According to HSE06 on r2SCAN geometries, an In atom (neighbours O at 2.00, 2.07, 2.12, 2.15, 2.34 and 2.45 Å; nearest metal In at 2.96 Å; 5.21 Å from the defect) at an O vacancy (charge +1; the missing O was bonded to 2 In and 1 Ga; nearest metals Ga at 1.8 Å, In at 2.2 Å, In at 2.6 Å, In at 3.2 Å and In at 3.4 Å) in amorphous In-Ga oxide (In:Ga = 2:1) (remark: a learned potential made the glass; it may ionize in a larger cell; this form is never the stable one in HSE06) has a net s spin on the atom (in its PAW sphere) of 0.004 electrons, a net p spin on the atom (in its PAW sphere) of 0.002 electrons and a net d spin on the atom (in its PAW sphere) of 0.001 electrons. According to LAK on r2SCAN geometries, a Ga atom (neighbours O at 1.89, 1.90, 1.96 and 2.30 Å; nearest metal Zn at 2.78 Å; 1.51 Å from the defect) with the most spin in its sphere at an O vacancy (charge +1; the missing O was bonded to 1 Ga and 2 Zn; nearest metals Ga at 1.5 Å, Zn at 2.0 Å, Zn at 2.0 Å, Ga at 2.9 Å and Ga at 3.0 Å) in amorphous phase of InGaZnO4 (3 K/ps quench) (remark: a learned potential made the glass; this form is never the stable one in HSE06) has a net s spin on the atom (in its PAW sphere) of 0.104 electrons, a net p spin on the atom (in its PAW sphere) of 0.097 electrons and a net d spin on the atom (in its PAW sphere) of 0.006 electrons. According to LAK on r2SCAN geometries, an H atom (neighbours Zn at 1.66 Å (which has 4 O), Zn at 1.78 Å (3 O); nearest O at 2.28 and 2.42 Å) at interstitial H (charge 0; as H on metal; nearest metals Zn at 1.7 Å, Zn at 1.8 Å, In at 2.8 Å, Zn at 2.9 Å and Zn at 3.3 Å) in amorphous In-Zn-O with In:Zn = 1:2 (remark: a learned potential made the glass; the structure isn't a minimum in HSE06; this form is never the stable one in HSE06) has a net s spin on the atom (in its PAW sphere) of 0.131 electrons. According to HSE06 on r2SCAN geometries, a Ga atom (neighbours O at 1.80, 1.83 and 1.89 Å; nearest metal Ga at 2.74 Å; 1.8 Å from the defect) with the most spin in its sphere at an O vacancy holding one H (charge 0; as H on metal; the missing O was bonded to 3 Ga; nearest metals Ga at 1.6 Å, Ga at 1.8 Å, Ga at 2.0 Å, Ga at 3.5 Å and Ga at 3.5 Å) in amorphous Ga-Zn-O with Ga:Zn = 5:1 (remark: a learned potential made the glass; the structure isn't a minimum in HSE06; this form is never the stable one in HSE06) has a net s spin on the atom (in its PAW sphere) of 0.079 electrons, a net p spin on the atom (in its PAW sphere) of 0.110 electrons and a net d spin on the atom (in its PAW sphere) of 0.012 electrons.